(11-20)-oriented rhombohedral PtPdNi2 surface (space group R-3m), 5.3 Å film by DFT (r2SCAN) → average DOS within approximately ±0.2 eV of the Fermi level 0.638 states/eV per atom, electron spin polarization in an energy window around EF -53.08 %, max. atomic spin moment ms 1.179 μ_B
ErPd2Si2 (space group I4/mmm) by HSE12s → average DOS within approximately ±0.2 eV of the Fermi level 0.374 states/eV per atom, electron spin polarization in an energy window around EF -4.39 %, max. atomic spin moment ms 3.038 μ_B [expt.: ordered moment = 8.8 μB (for Er)]
(001)-oriented monoclinic Nb2Co7 surface (space group C2/m), 11.7 Å film by DFT (r2SCAN) (remark: doubtful) → average DOS within approximately ±0.2 eV of the Fermi level 1.018 states/eV per atom, electron spin polarization in an energy window around EF -34.44 %, max. atomic spin moment ms 1.801 μ_B
(101)-oriented tetragonal Mg5Ag4Cu surface (space group P4/mmm), 12.6 Å film by DFT (r2SCAN) (remark: doubtful) → average DOS within approximately ±0.2 eV of the Fermi level 0.298 states/eV per atom
tetragonal CeCu2Si2 (space group I4/mmm) by r²SCAN+D3(BJ)+SOC → average DOS within approximately ±0.2 eV of the Fermi level 1.325 states/eV per atom
MgLa2P2 (space group P4/mbm) by r²SCAN+SOC → average DOS within approximately ±0.2 eV of the Fermi level 0.167 states/eV per atom
(100)-oriented tetragonal MoAl4 surface (space group I4/m), 9.8 Å film by r²SCAN+SOC → average DOS within approximately ±0.2 eV of the Fermi level 0.454 states/eV per atom
TbPtP (space group P-6m2), (11-20) surface, 4.1 Å film by DFT (r2SCAN) → average DOS within approximately ±0.2 eV of the Fermi level 0.655 states/eV per atom, electron spin polarization in an energy window around EF -38.79 %, max. atomic spin moment ms 5.935 μ_B
LaSc5Rh4 (space group P4/mmm), (101) surface, 12.6 Å film by hybrid DFT (HSE06) (remark: doubtful) → average DOS within approximately ±0.2 eV of the Fermi level 0.439 states/eV per atom
Au2In (space group Cmc21), (100) surface, 8.8 Å film by DFT-PBEsol (remark: doubtful: the cells may differ in a second way, such as a distortion that only some of them made, so their differences needn't come from the stated change) → average DOS within approximately ±0.2 eV of the Fermi level 0.406 states/eV per atom
orthorhombic La2GaTe (space group Cmcm) by mBEEF → average DOS within approximately ±0.2 eV of the Fermi level 0.697 states/eV per atom
(110)-oriented tetragonal Ti3TaIn2 surface (space group P4/mmm), 9.3 Å film by rVV10 → average DOS within approximately ±0.2 eV of the Fermi level 1.433 states/eV per atom
(001)-oriented rock-salt yttrium monosulfide surface, 8.2 Å film by r²SCAN+SOC → average DOS within approximately ±0.2 eV of the Fermi level 0.321 states/eV per atom
(10-10)-oriented hexagonal BaTaSe3 surface (space group P63/mmc), 18.4 Å film by DFT-PBEsol → average DOS within approximately ±0.2 eV of the Fermi level 0.376 states/eV per atom
(010)-oriented orthorhombic HfZr2TiN2 surface (space group Amm2), 15.2 Å film by mBEEF → average DOS within approximately ±0.2 eV of the Fermi level 0.679 states/eV per atom
(100)-oriented monoclinic Ca3Pd2Au7 surface (space group C2/m), 9.0 Å film by hybrid DFT (HSE06) → average DOS within approximately ±0.2 eV of the Fermi level 0.263 states/eV per atom